Within PBEsol (partly with r2SCAN force constants) + T-matrix and Boltzmann transport, Ca incorporated on the Si sublattice (Ca_Si) in 4H-carborundum (4H structure, k site of the Si sublattice, defect charge -2, 1e20 defects per cm³, phonon-carrier scattering excluded) (remark: the same calculation in r2SCAN missed its lab check on dopants that give free carriers; from a small supercell, whose images affect the defect strongly) is found to have a mean phonon-defect scattering rate τ⁻¹ at 2 THz from the mass perturbation VM alone of 0.016 ns⁻¹, a mean phonon-defect scattering rate τ⁻¹ at 3 THz from the mass perturbation VM alone of 0.087 ns⁻¹, a mean phonon-defect scattering rate τ⁻¹ at 4 THz from the mass perturbation VM alone of 0.32 ns⁻¹, a mean phonon-defect scattering rate τ⁻¹ at 6 THz from the mass perturbation VM alone of 2.7 ns⁻¹, a mean phonon-defect scattering rate τ⁻¹ at 8 THz from the mass perturbation VM alone of 21 ns⁻¹ and a mean phonon-defect scattering rate τ⁻¹ at 12 THz from the mass perturbation VM alone of 18 ns⁻¹.